DFT results

When the reaction 2 MoBr4(g) + 8/3 (CH3)2NNH2(g) → Mo2N(s) + 8/3 CH3NCH2(g) + 5/6 N2(g) + 8 HBr(g) is calculated with rev-vdW-DF2 (remark: this method missed its lab check, putting depositions too far uphill), the reaction energy from total electronic energies is 1.99 eV, the Gibbs free energy change at 200 °C for gaseous reactants and products each at 1 bar is -3.57 eV, the Gibbs free energy change at 300 °C for gaseous reactants and products each at 1 bar is -4.49 eV and the Gibbs free energy change at 400 °C for gaseous reactants and products each at 1 bar is -5.40 eV.
When interstitial N next to a vacancy of Al in Cu2Al3 (P-3m1) (vacancy on the 2d Al site, in a hole beside the vacant site) is calculated with PBEsol (remark: not checked against measurements; a lower pair with a displaced host atom isn't counted; only metastable, as the same atoms are lower as a pair), the ΔE_f relative to the most stable N site (Cu-rich limit set by E_f = 0 for a native defect) is 1.27 eV, the ΔE_f relative to the most stable N site (Al-rich limit set by E_f = 0 for a native defect) is 1.85 eV and the ΔE_f relative to the most stable N site (midpoint chemical potentials) is 1.51 eV.
When a shorted FeCAP made of (001)-oriented Pca21 Hf0.5Zr0.5O2 and Mo(110) electrodes (8 cation planes thick, ordered alloy, bcc Mo strained to fit the film, abrupt single-domain model, polarization counted from cubic fluorite, with 1/2 F added for each outermost cation at its top interface, at the bottom electrode) is calculated with LDA on r2SCAN+rVV10 geometries (remark: the same calculation in r2SCAN+rVV10 missed its lab check; includes any change in the interface's bonding), the ΔΦ_B for electrons (P away from electrode − P toward electrode) is 0.00 eV.
We ran r2SCAN-D4//ωB97X-D3(BJ) on the gas-phase dissociative ionization e⁻ + Cu(nacnac)(CNMe) → Cu(CNMe)⁺ + nacnac + 2 e⁻ (CNMe: methyl isocyanide, nacnac: N,N'-dimethyl-2,4-pentanediiminato) (remark: not checked against measurements) and found that its thermochemical onset at 0 K is 10.22 eV.